First-principles data

RPBE//rev-vdW-DF2 predicts that the dissociation of adsorbed (CH₃)₂NNH₂ into adsorbed CH₃N(CH₂)NH₂ and H on Cl-precovered Mo(110) (8.0 Cl atoms per nm²) (surface cell area 1.12 nm²) (remark: the barrier may be too high, as the path starts above the reactants' lowest state) has a transition-state energy relative to the gas-phase reactant of 2.39 eV and a change in transition-state energy from the clean surface, with both energies relative to the gas of 2.37 eV. RPBE//rev-vdW-DF2 gives the reaction N2H4* → 2 NH2* on Ru(0001) precovered with 1.3 dmpd per nm² (1.59 nm² cell, dmpd: 2,4-dimethylpentadienyl) (remark: any barrier to entering the layer is left out) a transition-state energy relative to the gas-phase reactant of -0.17 eV. RPBE//rev-vdW-DF2 predicts that the reaction Ru(C6H6)(chd)* → Ru(cyclo[CCHCHCHCHCH])(chd)* + H* on Al-terminated RuAl(100) precovered with 6.2 CH3 per nm² (1.61 nm² cell, chd: 1,3-cyclohexadiene) (remark: the barrier may be too high, as the path starts above the reactants' lowest state) has a transition-state energy relative to the gas-phase reactant of 4.13 eV. rev-vdW-DF2 predicts that H transfer from adsorbed CH₃OH to the surface, leaving adsorbed CH₂OH, on Ir(111) already bearing 1.9 MeCp ligands per square nanometer (surface cell area 1.61 nm²) (remark: this method missed its lab check on clean surfaces' barriers; any barrier to entering the layer is left out) has a transition-state energy relative to the gas-phase reactant of 0.22 eV. RPBE//rev-vdW-DF2 gives the surface reaction CH₃CH(CH₃)OH(ads) → CH₃CH(CH₂)OH(ads) + H(ads) on Cp-covered Rh(111) (1.9 Cp nm⁻²) (surface cell area 1.57 nm²) (remark: any barrier to entering the layer is left out) a transition-state energy relative to the gas-phase reactant of 1.48 eV. RPBE//rev-vdW-DF2 predicts that the surface step Mo(C₆H₆)₂* → Mo(C₆H₆)* + C₆H₆* on Si-terminated tetragonal MoSi₂(112) with a preadsorbed N(CH₃)₂ coverage of 3.6 nm⁻² (surface cell area 1.65 nm²) (remark: the barrier may be too high, as the path starts above the reactants' lowest state; only an estimate, as no saddle converged) has a transition-state energy relative to the gas-phase reactant of 4.59 eV. RPBE//rev-vdW-DF2 predicts that the reaction ScCp3* → Sc(cyclo[CCHCHCHCH])Cp2* + H* on Al/Sc-terminated Al3Sc(111) precovered with 6.9 H per nm² (surface cell area 2.03 nm²) (remark: the surface itself rearranges; the search may have missed a lower arrangement of the layer; any barrier to entering the layer is left out; only an estimate, as no saddle converged) has a transition-state energy relative to the gas-phase reactant of 1.23 eV. rev-vdW-DF2 gives the dissociation of adsorbed Ni(CH₂CHCH₂)₂ into adsorbed Ni(CH₂CHCH₂) and CH₂CHCH₂ on mixed Ni/Si-terminated NiSi(111) precovered with 7.8 nickel atoms per nm² (surface cell area 1.16 nm²) (remark: this method missed its lab check on clean surfaces' barriers; the barrier may be far too high, as the path may not begin at the reactant's lowest pose) a transition-state energy relative to the gas-phase reactant of -3.50 eV. optB88-vdW//rev-vdW-DF2 predicts that dissociation of adsorbed Ti(CH₃)Cl₃ into adsorbed TiCl₃ and CH₃ on the Si-terminated (111) surface of C54 TiSi₂ carrying 3.7 N(CH₃)₂ per nm² (surface cell area 1.36 nm²) (remark: the same calculation in rev-vdW-DF2 missed its lab check on clean surfaces' barriers; the barrier may be far too high, as the path may not begin at the reactant's lowest pose; any barrier to entering the layer is left out) has a transition-state energy relative to the gas-phase reactant of 0.01 eV. RPBE//rev-vdW-DF2 predicts that the elementary step AlH(CH₃)₂* → Al(CH₃)₂* + H* on NiAl(110) (Al/Ni termination) precovered with 3.0 ethylcyclopentadienyl (EtCp) per nm² (surface cell area 1.64 nm²) (remark: the layer rearranges into a higher form than its reference, and a lower one may exist; any barrier to entering the layer is left out) has a transition-state energy relative to the gas-phase reactant of -0.27 eV. r2SCAN+rVV10//rev-vdW-DF2 predicts that the reaction AlH3(N(CH3)3)* → AlH2(N(CH3)3)* + H* on Al-terminated θ-CuAl2(001) precovered with 6.2 I per nm² (surface cell area 1.46 nm²) (remark: the same calculation in rev-vdW-DF2 missed its lab check on clean surfaces' barriers; any barrier to entering the layer is left out) has a transition-state energy relative to the gas-phase reactant of -0.50 eV. optB88-vdW//rev-vdW-DF2 gives *SiCl₃N(C(CH₃)(NCH₃))(CH₃) → *Me-amd + *SiCl₃ on CoSi₂(110) (Co/Si-term.) (Me-amd: N,N'-dimethylacetamidinate) (remark: the same calculation in rev-vdW-DF2 missed its lab check; the saddle is mainly another motion than the bond's breaking) a transition-state energy relative to the gas-phase reactant of -0.14 eV. RPBE//rev-vdW-DF2 gives the elementary step SiH₃N(CH₃)₂* → SiH₂N(CH₃)₂* + H* on Mo₃Si(110) (Si termination) with PF₃ pre-adsorbed at 3.7 per nm² (surface cell area 1.35 nm²) (remark: the layer rearranges into a higher form than its reference, and a lower one may exist) a transition-state energy relative to the gas-phase reactant of 0.52 eV and a change in transition-state energy from the clean surface, with both energies relative to the gas of 1.49 eV. RPBE//rev-vdW-DF2 predicts that cleavage of RuCl₄* into RuCl₃* and Cl* on CsCl-structured RuSi(110) with Ru/Si termination and 6.2 preadsorbed Cl per nm² (surface cell area 0.97 nm²) (remark: the saddle has no imaginary mode on a rigid slab; the surface itself rearranges; the layer rearranges into a higher form than its reference, and a lower one may exist; the search may have missed a lower arrangement of the layer; any barrier to entering the layer is left out; the top lies below the separated reactants or products) has a transition-state energy relative to the gas-phase reactant of 0.67 eV. rev-vdW-DF2 predicts that the reaction Al(CH3)2Cl* → Al(CH3)Cl* + CH3* on Al-terminated γ-TiAl(110) precovered with 17.5 F per nm² (surface cell area 1.37 nm²) (remark: this method missed its lab check on clean surfaces' barriers; the layer has a lower arrangement that the search missed; the barrier may be too high, as the path starts above the reactants' lowest state; the surface itself rearranges; the search may have missed a lower arrangement of the layer; may include a further rebuilding of the surface; any barrier to entering the layer is left out; DFT didn't follow the whole path) has a transition-state energy relative to the gas-phase reactant of -0.11 eV.